Simulation summary

| crystal | symmetry | case | functional | remark | result |
|---|---|---|---|---|---|
| silicon | - | H-C pair (H_i–C_i), charge 0, C1 symmetry, local vibrational mode: the highest of 7, mainly a stretch of C-H | RPBE at r2SCAN's lattice | - | vibrational wavenumber in the harmonic approximation using a cell with 64 sites and a single k point 2889 cm^-1 |
| a-SiO2 terminated by OH at an areal density of 4.1 nm⁻² | - | band of the symmetric N-C stretch of CH3 bonded to N (mixed with the rock of CH3 bonded to N; one mode per cell) at the reacting site after the step O-H* + SiMe3(NMe2) → O-SiMe2(NMe2)* + CH4, computational cell 1.5 nm² in area | rev-vdW-DF2 | such values missed their lab check in r2SCAN+rVV10; one small patch, and a learned potential made the glass; the product may have lower forms | harmonic wavenumber 912 cm^-1 |
| hydroxyl-terminated monoclinic HfO2(-111) with 2.3 terminal and 2.3 bridged OH per nm² | - | band of the W-O stretch of O bonded to W (mixed with the bend of OH bonded to two Hf; one mode per cell) at the reacting site after the step O-H* + WF6 → O-WF5* + HF, computational cell 1.3 nm² in area | r2SCAN+rVV10 | such values missed their lab check in r2SCAN+rVV10; the product may have lower forms | harmonic wavenumber 999 cm^-1; vibrational wavenumber in the harmonic approximation with hydrogen exchanged for deuterium 996 cm^-1 |
| beta-Si3N4 | P63/m | Hf on Si's site next to Si on N's site, charge +4, Cs symmetry, local vibrational mode: the 3rd highest of 4 found about its light atoms, mostly of atoms other than the defect's Si, in a phonon gap | HSE06 at r2SCAN's lattice | its lab check passed, but had no case like this; further local modes may be missing; may lie within the host's longitudinal optical band | harmonic wavenumber 773 cm^-1 |